Computed values

BEEF-vdW on rev-vdW-DF2 geometries predicts that an ordered monolayer of the carboxylic acid C7H6O2 (R-COOH → RCOO* + ½ H2, R = phenyl) on (111) face of bare platinum (4.28 molecules/nm², 2 per cell) (remark: this kind of calculation missed its lab check; such changes were mostly too negative) has a work function change upon coating of -2.07 eV.